Al8Mo3 (C2/m), 0.2 at.% excess Mo, cell with β = 101° by r2SCAN + dilute-defect thermodynamics (remark: this method missed its lab check on diffusion in compounds; a lower path may exist) => Arrhenius activation energy of D$_{c}$ for the Mo antisite-vacancy pair at 300 °C, including defect formation and migration 2.88 eV, effective diffusion activation energy, interstitial Mo, c direction, 300 °C, including formation and migration contributions 5.25 eV